Simulation summary

When VNiB3 (Cmcm) is calculated with r2SCAN, the mean Bader basin volume (V) is 7.9 Å³, the mean Bader basin volume (Ni) is 9.2 Å³ and the mean Bader basin volume (B) is 7.4 Å³.
When CaAs2S4 (P1) is calculated with r²SCAN+rVV10, the electron density of states mass is 0.97 m_e, the effective density of conduction states at 300 K is 2.4e+19 per cm³, the distance to the next conduction band is 0.41 eV, the hole mass is 1.5 m_e, the hole density of states mass is 4.5 m_e and the effective density of valence states at 300 K is 2.4e+20 per cm³.
We ran r2SCAN on NH4CaCl3 (Pmc2_1) and found that its electrons per atom (filled shells, N 2p) is 4.2, its band centre from the valence band top (filled shells, N 2p) is -7.30 eV, its electrons per atom (filled shells, H 1s) is 0.4, its band centre from the valence band top (filled shells, H 1s) is -7.30 eV, its electrons per atom (filled shells, Cl 3p) is 5.8 and its band centre from the valence band top (filled shells, Cl 3p) is -1.00 eV.
When Zr4CoBi2 (I4/mcm) is calculated with r2SCAN, the plasma frequency is 1.88 eV, the rms Fermi velocity is 2.72 ×10⁵ m/s, the resistivity times mean free path is 39.8 ×10⁻¹⁶ Ω m², the lowest plasma frequency is 1.40 eV, the highest plasma frequency is 2.58 eV and the resistivity times mean free path along best axis is 18.9 ×10⁻¹⁶ Ω m².
We ran r²SCAN+rVV10 shifted to the HSE06 gap on Sr2Bi2Te5 (P-3m1) and found that its refractive index at long wavelengths is 3.50, its electronic permittivity is 12.3, its refractive index at 589 nm is 4.53, its birefringence at long wavelengths is 0.241, its birefringence at 589 nm is 0.558 and its onset of direct absorption at 1 per μm is 1.45 eV.
We ran r²SCAN+U on Li4CoPtO6 (C2) and found that its energy above hull is 3 meV/atom, its density is 6.08 g/cm³ and its formation energy with spin-orbit coupling is -1.630 eV/atom.
We ran r2SCAN on MgV4AlC2 (P-6m2) and found that its resistivity times mean free path along worst axis is 35.7 ×10⁻¹⁶ Ω m².
When K2BiAuCl6 (P1) is calculated with r²SCAN+rVV10, the mean electron mass is 1.40 electron masses.